crystal  space group  system  functional  remark  result
W2Mo  Cmcm  +0.8% biaxial strain in the (001) plane  CHGNet 0.3.0 (machine-learned potential)  -  E$_{strain}$ 1.518 meV per atom; avg. in-plane stress (+ = tension) 1.906 GPa
C$_{5}$H$_{4}$N$_{2}$O$_{3}$S$_{2}$  P$\bar{1}$  -  r²SCAN+D3(BJ)  doubtful: the cell isn't fully relaxed  calculated minimum direct band gap 2.553 eV
La$_{5}$N$_{4}$As  Immm  -  SevenNet-0 (machine-learned potential)  -  mean atomic volume 21.0 Å³/atom
Sc$_{3}$BiN  Pm$\bar{3}$m  on the lattice of Sc3InN  GGA-PBEsol  -  polycrystalline Poisson's ratio ν (Hill average) 0.288; polycrystalline longitudinal elastic wave velocity v$_{l}$ 5.356 km/s; polycrystalline transverse sound velocity 2.921 km/s; θ$_{D}$^el 375.6 K
PdAuSn6  R-3  -  GGA-PBEsol  -  mean atomic volume 24.3 Å³/atom
HfAu$_{5}$Zn$_{4}$  P4/mmm  +2% biaxial strain in the (001) plane  GGA-PBEsol  doubtful  E$_{strain}$ 3.455 meV per atom
CuP$_{2}$MoSe$_{6}$  C2/m  -  r²SCAN+rVV10  -  mass per unit volume 5.331 g/cc; mean distance to the closest neighbouring atom 2.264 Å; cell length a 5.938 Å; b-axis length 11.26 Å; unit-cell parameter c 13.20 Å; angle β between the conventional lattice vectors a and c 101.0 deg
Ni$_{2}$Ru$_{2}$Al$_{5}$Si$_{3}$  Fmm2  -  r²SCAN  -  density of states N(E) averaged over approximately E$_{F}$ ± 0.4 eV 0.426 states/eV per atom